Computed values

Q: What does r²SCAN ΔSCF on r²SCAN+rVV10 geometries give for a Cl atom (in Cl4W; bonded to W) of the adsorbed product of the step WCl5 → WCl4* + Cl* on clean Rh(111) (coverage 1.01 per nm²) (remark: its lab check passed, but had no case like this; the product may have lower forms)?
A: The Cl 2p3/2 BE (vs. EF, one-point calibration to experiment) is 198.22 eV.

Q: What does RPBE//r²SCAN+rVV10 give for the reaction Cd* + F* + Si(CH3)3(OCH3)(g) → Cd(OCH3)* + SiF(CH3)3(g) at a top Cd atom (originally bonded to 7 F) on CdF2(111) surface (1.50 nm² cell) (remark: not checked against measurements; a state may be metastable)?
A: The reaction energy of the ligand uptake step is -0.17 eV.

Task: estimate the DFT-HSE06 result for a F atom occupying an O lattice site paired with an Al atom occupying a Si lattice site in hafnon (HfO4Si) (in its lowest form at each charge) (remark: the supercell may bias an open shell's anisotropy; not checked against measurements).
Answer: ε(+1/0) − E_VBM at ΔV/V = -1.5% (hydrostatic) 0.194 eV, ε(+1/0) − E_VBM at ΔV/V = +1.5% (hydrostatic) 0.227 eV, CTL (+1/0) referenced to the valence band edge, -2% in-plane biaxial strain on (001) 0.181 eV, CTL (+1/0) referenced to the valence band edge, +2% in-plane biaxial strain on (001) 0.228 eV, Fermi level above EV at which the stable charge state changes between +1 and 0, for the lowest-energy defect orientation at -1% strain under uniaxial stress along [100] 0.178 eV and Fermi level above EV at which the stable charge state changes between +1 and 0, for the lowest-energy defect orientation at +1% strain under uniaxial stress along [100] 0.192 eV

Q: What does RPBE give for titanium substituted for silicon at the (101) twin boundary in MnP-structured NiSi (0.99 solute atoms per nm²) (remark: not checked against measurements; a lower structure may exist)?
A: The segregation energy at the most favourable site relative to the corresponding bulk NiSi site, negative if bound is -0.91 eV.